First-principles data

At the ωB97M-V//ωB97X-D3(BJ) level, gaseous FeI2(CO)2 (name: dicarbonyldiiodoiron) (remark: not checked against measurements; probably a little low, as the bonds to iodine come out too short) shows an anion vertical detachment energy of 3.30 eV.
According to B2GP-PLYP-D3(BJ)//ωB97X-D3(BJ), gaseous CoCp(CNMe) (name: (cyclopentadienyl)(methyl isocyanide)cobalt) (remark: not checked against measurements; spin-contaminated; an electronic state is unsure) has an anion vertical detachment energy of 1.60 eV.
At the r²SCAN-D4//ωB97X-D3(BJ) level, gaseous Zr(OH)2 (name: dihydroxozirconium) (remark: not checked against measurements) shows an anion vertical detachment energy of 0.44 eV.
According to ωB97M-V//ωB97X-D3(BJ), gaseous AlH(OH2) (name: aquahydridoaluminium) (remark: not checked against measurements) has an anion vertical detachment energy (the anion is in loosely held pieces) of 0.45 eV.
According to ωB97M-V//ωB97X-D3(BJ), gaseous BCl(NH3) (name: amminechloroboron) (remark: not checked against measurements; the ion is at best metastable) has an anion vertical detachment energy (the anion is in loosely held pieces) of 1.64 eV.
At the r²SCAN-D4//ωB97X-D3(BJ) level, gaseous WF(NH2) (name: amidofluorotungsten) (remark: not checked against measurements) shows an anion vertical detachment energy of 0.88 eV.
According to B2GP-PLYP-D3(BJ)//ωB97X-D3(BJ), gaseous Co(OAc) (name: (acetato)cobalt) (remark: not checked against measurements; an electronic state is unsure) has an anion vertical detachment energy (the anion is rearranged) of 1.95 eV.
According to ωB97M-V//ωB97X-D3(BJ), gaseous BH3(OMe2) (name: (dimethyl ether)trihydridoboron) (remark: not checked against measurements; the ion is at best metastable) has an anion vertical detachment energy (the anion is in loosely held pieces) of 0.23 eV.
At the r²SCAN-D4//ωB97X-D3(BJ) level, gaseous GaMe(OH2) (name: aqua(methyl)gallium) (remark: not checked against measurements; more diffuse functions might bind the anion more; the ion is at best metastable) shows an anion vertical detachment energy (the anion is in loosely held pieces) of 0.44 eV.
According to ωB97M-V//ωB97X-D3(BJ), gaseous SOCl (name: chlorooxosulfur) (remark: not checked against measurements; a ground state's spin is unsure; spin-contaminated) has an anion vertical detachment energy of 4.17 eV.
At the B2GP-PLYP-D3(BJ)//ωB97X-D3(BJ) level, gaseous BCl3(NH3) (name: amminetrichloroboron) (remark: not checked against measurements; the ion is at best metastable) shows an anion vertical detachment energy (the anion is in loosely held pieces) of 1.97 eV.
According to PBE0-D3(BJ)//ωB97X-D3(BJ), gaseous WCpH2 (name: (cyclopentadienyl)dihydridotungsten) (remark: not checked against measurements) has an anion vertical detachment energy of 1.01 eV.
At the PBE0-D3(BJ)//ωB97X-D3(BJ) level, gaseous SiF4(NMe3) (name: tetrafluoro(trimethylamine)silicon) (remark: not checked against measurements; the ion is at best metastable) shows an anion vertical detachment energy (the anion is in loosely held pieces) of 1.66 eV.
According to r²SCAN-D4//ωB97X-D3(BJ), gaseous CHBr (name: bromomethylene) (remark: not checked against measurements) has an anion vertical detachment energy of 1.83 eV.
At the B2GP-PLYP-D3(BJ)//ωB97X-D3(BJ) level, gaseous La(iPrCp) (name: (isopropylcyclopentadienyl)lanthanum) (remark: not checked against measurements; spin-contaminated) shows an anion vertical detachment energy of 0.54 eV.
According to PBE0-D3(BJ)//ωB97X-D3(BJ), gaseous FeBr(CO)2 (name: bromodicarbonyliron) (remark: not checked against measurements) has an anion vertical detachment energy of 2.57 eV.
According to r²SCAN-D4//ωB97X-D3(BJ), gaseous Hthd (name: 2,2,6,6-tetramethyl-3,5-heptanedione (enol)) (remark: not checked against measurements; more diffuse functions might bind the anion more; the ion is at best metastable) has an anion vertical detachment energy of 0.29 eV.
According to PBE0-D3(BJ)//ωB97X-D3(BJ), gaseous Ge(OH)(dmamp) (name: (1-dimethylamino-2-methyl-2-propoxo)(hydroxo)germanium) (remark: not checked against measurements; the ion is at best metastable) has an anion vertical detachment energy (the anion is rearranged) of 0.63 eV.
According to CCSD(T)//ωB97X-D3(BJ), gaseous Al(Me-amd) (name: (N,N'-dimethylacetamidinato)aluminium) (remark: not checked against measurements; the ion is at best metastable) has an anion vertical detachment energy of 0.36 eV.
At the r²SCAN-D4//ωB97X-D3(BJ) level, gaseous CHFCl2 (name: dichlorofluoromethane) (remark: not checked against measurements; not a one-electron transition, so may not be a spectrum's first strong band) shows an anion vertical detachment energy (the anion is in loosely held pieces) of 3.67 eV.
At the B2GP-PLYP-D3(BJ)//ωB97X-D3(BJ) level, gaseous Ir(C5Me5)(C2H4)2 (name: bis(ethylene)(pentamethylcyclopentadienyl)iridium) (remark: not checked against measurements; more diffuse functions might bind the anion more; the ion is at best metastable) shows an anion vertical detachment energy of 0.12 eV.
At the PBE0-D3(BJ)//ωB97X-D3(BJ) level, gaseous RhCp(SMe2) (name: (cyclopentadienyl)(dimethyl sulfide)rhodium) (remark: not checked against measurements; lacks the spin-orbit correction) shows an anion vertical detachment energy of 0.94 eV.
According to CCSD(T)//ωB97X-D3(BJ), gaseous Zr(NEt2) (name: (diethylamido)zirconium) (remark: not checked against measurements) has an anion vertical detachment energy of 0.49 eV.
At the B2GP-PLYP-D3(BJ)//ωB97X-D3(BJ) level, gaseous CHFI2 (name: fluorodiiodomethane) (remark: not checked against measurements; spin-contaminated) shows an anion vertical detachment energy of 2.69 eV.